Simulation summary

- Mn₃Ge in I4mm, no. 107: DFT (r2SCAN) formation energy -0.13 eV per atom
- Ti2Ta5Ge2C6 in P-3m1: DFT (r2SCAN) formation energy -0.67 eV per atom
- ZnZrSn5O13 in C2/m: hybrid DFT (HSE06) formation energy -1.91 eV per atom
- Mg₂Cu₃BiO₆ in C2/m, no. 12: hybrid DFT (HSE06) formation energy -1.38 eV per atom
- Sc₅N₇ in P4/mmm, no. 123: DFT (r2SCAN) formation energy -1.71 eV per atom
- V₂ScN in P4/nmm, no. 129: DFT (r2SCAN) formation energy -1.06 eV per atom
- Pr2Y3Pt2Bi in I-42m: DFT-PBEsol formation energy -0.88 eV per atom
- MgSi₁₆As₂₀ in C2/m, no. 12: r²SCAN+rVV10 formation energy -0.10 eV per atom
- Sc6Ge7Br14Cl18 in P3: r²SCAN+rVV10 formation energy -1.58 eV per atom
- ReBi₃SrNa₂O₁₃ in P-3, no. 147: vdW-DF-cx formation energy -1.51 eV per atom
- Mn₁₄AgS₁₄At in C2, no. 5: hybrid DFT (HSE06) formation energy -1.10 eV per atom
- Mn2FeGe3 in Cmmm: DFT (r2SCAN) formation energy -0.08 eV per atom